monoclinic Ca1 La2 O6 Ti1 (P21/c), (11-3) slab | r2SCAN | ionization energy 5.73 eV
triclinic Ag1 Co1 F6 (P-1), (010) slab | r2SCAN | ionization energy 8.86 eV
monoclinic Be1 Cs2 O2 (P21/c), (011) slab | r2SCAN+rVV10 | ionization energy 2.53 eV
Ca3Ge2O7 (Cmc21), (100) surface | r2SCAN | ionization energy 4.47 eV
monoclinic Bi3 O5 (C2/m), (11-1) slab | r2SCAN | ionization energy 5.75 eV
monoclinic calcium gallate (P21/c), (100) slab | r2SCAN | ionization energy 6.05 eV
tetragonal Ag1 Cu2 Nb1 Se4 (P-42m), (001) slab | r2SCAN | ionization energy 4.49 eV
orthorhombic Hg2 S1 Te2 Zn1 (Cmc21), (100) slab | r2SCAN+rVV10 | ionization energy 5.50 eV
monoclinic Bi3 S2 Se2 (C2/m), (110) slab | r2SCAN+rVV10 | ionization energy 4.77 eV
cubic C5 N4 (I-43m), (110) slab | r2SCAN | ionization energy 10.21 eV
forsterite (Mg2SiO4) (Pnma), (010) surface | r2SCAN | ionization energy 5.84 eV
orthorhombic Ba1 Sb2 Sn1 (Pnma), (100) slab | r2SCAN+rVV10 | ionization energy 3.85 eV
trigonal Bi2 Ca4 O9 (P-3c1), (0001) slab | r2SCAN | ionization energy 4.47 eV
monoclinic Bi1 Cl6 Er1 (C2), (001) slab | r2SCAN+rVV10 (remark: 4f levels left out) | ionization energy 8.01 eV
tetragonal Nb2 O9 Sb2 Sr1 (I4/mmm), (105) slab | r2SCAN | ionization energy 6.42 eV
orthorhombic F1 O7 Ru1 Ta2 (Cmmm), (100) slab | r2SCAN | ionization energy 6.91 eV
orthorhombic Ba2 La2 O5 (Pnma), (141) slab | r2SCAN | ionization energy 3.68 eV
β-nickel pyrophosphate, (110) slab | r2SCAN+U | ionization energy 7.57 eV
corundum-type indium sulfide, (0001) slab | r2SCAN | ionization energy 6.86 eV
monoclinic F5 Mo1 Tl2 (C2/c), (100) slab | r2SCAN+U | ionization energy 5.52 eV
Sb2SiTe4 (R-3m), (0001) surface | r2SCAN+rVV10 | ionization energy 4.82 eV
ilmenite-type lithium niobate, (0001) slab | r2SCAN | ionization energy 7.01 eV
CsLaNb2O7 (P4/mmm), (001) surface | r2SCAN+rVV10 | ionization energy 4.14 eV
triclinic As1 Cs1 S4 Sb1 (P-1), (011) slab | r2SCAN+rVV10 | ionization energy 4.83 eV